Calculated properties

Q: What does DFT-r2SCAN give for Be2 Mg1 O6 Te1 (space group C2/c)?
A: The shortest Be–O bond length is 1.62 angstrom, the shortest Te–O bond length is 1.88 angstrom and the shortest Mg–O bond length is 1.99 angstrom.

Task: estimate the DFT-r2SCAN result for NaPd2Ge2 (space group I4/mmm).
Answer: lightness in the CIE L*a*b* color space 78, a* coordinate in CIELAB color space 5, b* 1 and C* value in CIELAB color space 5

Task: estimate the DFT-r2SCAN result for Au6 Ba1 Si2 (space group P4/mmm).
Answer: EFG V$_{zz}$ (Ba) 3.52 ×10²¹ V/m², EFG asymmetry parameter η at the Ba site 0.00, magnitude of the Ba quadrupole coupling constant 20.1 MHz, highest NQR transition frequency for Ba 10.0 MHz, EFG V$_{zz}$ (Si) -1.36 ×10²¹ V/m² and EFG asymmetry parameter η at the Si site 0.00

Q: What does DFT-r2SCAN give for Ni2 Pt8 Ti1 (space group C2/m)?
A: The net magnetization is 0.25 μ_B/atom.

Task: estimate the DFT-HSE06 result for Cd1 K1 Na1 O2 (space group C2/m).
Answer: calculated band gap 2.17 eV

Task: estimate the DFT-r2SCAN result for I4 K2 O20 U3 (space group P$\bar{1}$).
Answer: calculated SOC-corrected minimum direct gap 2.01 eV

Task: estimate the r2SCAN+rVV10 shifted to the HSE06 gap result for Ba2 Bi1 Na3 Sb2 Sr1 (space group Amm2).
Answer: RI (long-wavelength limit) 2.97, electronic dielectric constant 8.83, 589 nm refractive index 3.85, Δn (long-wavelength limit) 0.005, birefringence Δn at 589 nm 0.469 and energy at which direct absorption first reaches 1 per micrometre 1.56 eV

Q: What does DFT-HSE06 give for O8 Sr1 V3 (space group C2/m)?
A: The calculated smallest direct band-gap energy E$_{g}$,dir is 2.60 eV.

Task: estimate the DFT-HSE06 result for La3 N5 O2 Ta2 (space group I4/mmm).
Answer: calculated band gap 1.28 eV

Q: What does r2SCAN+rVV10 give for Cl8 H2 Na1 Np1 (space group P$\bar{1}$)?
A: The Cl 3p-band center vs. VBM (occupied states) is -2.10 eV.

Task: estimate the DFT-r2SCAN result for Al1 Pt6 Y1 (space group P4/mmm).
Answer: average QTAIM atomic volume of Y 12.0 Å^3, average QTAIM atomic volume of Pt 18.4 Å^3 and average QTAIM atomic volume of Al 5.4 Å^3

Q: What does DFT-r2SCAN give for As1 La2 Pd2 Sb1 (space group P$\bar{6}$m2)?
A: The plasma frequency is 1.16 eV, the square root of the mean-square Fermi velocity is 2.50 ×10⁵ m/s, the ρ$_{0}$ × λ is 126 ×10⁻¹⁶ Ω m², the lowest free-carrier plasma energy is 0.56 eV, the maximum plasma energy ħω_p is 1.37 eV and the electrical resistivity times electron mean free path (ρ·λ) for transport along the best axis is 93.6 ×10⁻¹⁶ Ω m².

Task: estimate the DFT-r2SCAN result for C2 Mo1 Sc2 (space group C2/c).
Answer: ε″ (interband, 3 eV) 11 and ε″ (interband, 5 eV) 9.6

Task: estimate the DFT-r2SCAN result for Au2 In1 Mg7 (space group I4/mmm).
Answer: ⟨q$_{Bader}$⟩(Mg) 1.44 e, ⟨q$_{Bader}$⟩(Au) -3.49 e and ⟨q$_{Bader}$⟩(In) -3.09 e

Q: What does r2SCAN+U give for O4 Pu1 U1 (space group R$\bar{3}$m)?
A: The net magnetization is 1.00 μ_B/atom.

Task: estimate the DFT-r2SCAN result for Cs1 F6 Pd1 Rh1 (space group Imma).
Answer: average volume per atom 16.9 A^3/atom